Simulation summary

compound  symmetry  system  functional  shortest Pd–S bond length, q = 0 [angstrom]  off-center displacement of Pd (charge state 0) [angstrom]  shortest Pd–S bond length, q = -1 [angstrom]  off-center displacement of Pd (charge state -1) [angstrom]  shortest Pd–S bond length, q = -2 [angstrom]  off-center displacement of Pd (charge state -2) [angstrom]
ordered GeSe0.25S0.75  No. 2  Pd on the Ge site (PdGe), ordered alloy, Wyckoff 2i, site coordination 2 S + 1 Se, d_avg = 2.48 Å  r2SCAN+rVV10  2.33  0.83  2.41  0.91  2.37  1.06
CdI2-type HfS2  -  Pd on the Hf site (PdHf)  r2SCAN+rVV10  2.44  0.01  2.43  0.00  2.42  0.04